When CuOSSc [R$\bar{3}$m, no. 166] is calculated with DFT-PBEsol, the volume is 13.3 Å³ per atom.
When LaNNi$_{2}$Sb(100) surface [Cmcm, no. 63] (3.8 Å film) is calculated with r2SCAN+rVV10, the work function is 3.13 eV.
When the (110) surface of HfTiAuCu [P4mm] (9.3 Å film) is calculated with MACE-MPA-0 (machine-learned potential), the surface energy is 1.48 J/m².
We ran hybrid DFT (HSE06) on Ag$_{2}$AuS$_{4}$V(100) surface [I$\bar{4}$2m, no. 121] (11.1 Å film) and found that its computed band gap is 1.18 eV.
When the (010) surface of La3Ag3In [P-1] (11.2 Å film) is calculated with DFT (r2SCAN), the mean distance to the nearest neighbour is 2.952 Å, the distance between the film's outermost nuclei is 8.919 Å and the shortest distance between two atoms is 2.714 Å.
We ran r2SCANh on AsCaMg$_{2}$Sb [P3m1, no. 156] and found that its computed band gap is 1.79 eV.
When Si substituting for Ge in V4GaGe [P4/mmm] (1 in 4) is calculated with DFT (r2SCAN), the density of states within about 0.4 eV of the Fermi level is 0.725 states/eV per atom.
When a thin film exposing the (100) face of Cd$_{2}$HgTe$_{3}$ (about 14 Å thick ({11-20} on the underlying hexagonal axes)) is calculated with HLE16, the ionization energy is 6.55 eV.
When GeSi$_{5}$(001) surface [P2$_{1}$/m, no. 11] (9.5 Å film, hydrogen-capped) is calculated with HISS, the electron affinity is 3.39 eV.
We ran hybrid DFT (HSE06) on CoPt$_{4}$V$_{5}$(110) surface [P4/mmm, no. 123] (5.6 Å film) and found that its work function is 4.65 eV.
When a neutral Sc vacancy (next to 2 C and 1 N) in Sc4CNSe2 [P2/m] (32-atom cell) is calculated with hybrid DFT (HSE06), the density of states within about 0.4 eV of the Fermi level is 0.131 states/eV per atom.
We ran DFT-PBEsol on a neutral H interstitial (H$_{i}$) in Mg$_{2}$PRu$_{2}$ [C2/m, no. 12] (30-atom cell, from the pure elements) and found that its formation energy is 0.27 eV.
When AgCu$_{9}$(101) surface [P4/mmm, no. 123] (10.2 Å film) is calculated with SevenNet-l3i5 (machine-learned potential), the surface energy is 1.44 J/m².
When an As-for-In substitution (As$_{In}$) in corundum-type indium oxide (1 in 12) is calculated with SevenNet-0 (machine-learned potential), the substitution energy is 2.21 eV.
When RbSe$_{2}$Sm [R$\bar{3}$m, no. 166] is calculated with r2SCAN+SOC, the density of states within about 0.2 eV of the Fermi level is 1.054 states/eV per atom and the largest spin moment on one atom is 5.044 μB.
We ran HISS on Mg$_{2}$NiSi(11$\bar{2}$0) surface [P6$_{3}$/mmc, no. 194] (6.1 Å film) (remark: doubtful) and found that its density of states within about 0.2 eV of the Fermi level is 0.343 states/eV per atom.